Simulation summary

Task: estimate the DFT-PBEsol result for SnSiGe2 [R3m] (-1.5% biaxial strain in the (0001) plane).
Answer: electronic density of states near the Fermi level (within about 0.2 eV) 0.073 states/eV per atom, strain energy per atom 5.196 meV/atom and average in-plane stress (σ$_{xx}$ + σ$_{yy}$)/2 (tensile > 0) -2.174 GPa

Task: estimate the DFT-HSE06 result for the manganese mercury telluride Mn$_3$HgTe$_4$ [P1] (+3% axial strain in the [010] direction).
Answer: net magnetic moment μ 0.00 μB/atom

Q: What does PET-OMat-S (machine-learned potential) give for Sc$_2$AsTe [P6$_3$/mmc] ((0001) plane strained biaxially by -3%, remaining dimensions unchanged)?
A: The lowest ω$_{opt}$(Γ) (< 0 if imaginary) is 84.72 1/cm.

Q: What does DFT-PBEsol give for the magnesium mercury zinc telluride Mg$_2$HgZnTe$_4$ [Pmm2] (remark: doubtful)?
A: The total (electronic + ionic) dielectric constant is 11.9.

Q: What does TPSS give for CsRbLi4Cl6 [C2/m] (remark: doubtful: it includes the strain energy of another functional's geometry)?
A: The formation energy per atom is -1.91 eV per atom.

Q: What does B3PW91 give for GaBNAs [P-6m2]?
A: The calculated energy gap is 0.87 eV.

Q: What does DFT-r2SCAN give for Al$_2$BAs$_3$ [I-4m2] (+1.5% (001) biaxial strain)?
A: The lowest ω$_{opt}$(Γ) (< 0 if imaginary) is 95.98 1/cm, the direction-averaged lattice contribution to the thermal conductivity at 300 K is 39.52 W/m·K, the in-plane (⊥ c) lattice thermal conductivity at 300 K is 44.53 W/m·K and the κ$_l$,avg (300 K, no isotope scattering) is 39.72 W/m·K.

Q: What does DFT-PBEsol give for the potassium thallium chloride KTlCl$_4$ [I4$_1$/a]?
A: The one-third of the trace of the high-frequency dielectric tensor is 3.118 and the long-wavelength index of refraction (isotropic average) is 1.766.